Calculated properties

IrLa4Ni3 [Pmm2, #25] was studied in DFT-r2SCAN, where its bulk modulus B equals 63 GPa.

AgHf2Pd9 [P4/mmm, #123] was studied in DFT-r2SCAN, where its bulk modulus B equals 175 GPa.